First-principles data

With HSE06, we obtain for an interstitial H atom in InAl₃P₄ (No. 215) (ordered alloy, chemical potentials referenced to the elemental phases) (remark: a lower state may be missing; not checked against measurements) a formation energy ΔEf with the Fermi level at the center of the bandgap of 1.30 eV, a most stable charge state with the Fermi level at midgap of 1 e, a formation energy (charge +1, Fermi level at VBM) of 0.10 eV and a formation energy (charge -1, Fermi level at VBM) of 2.80 eV.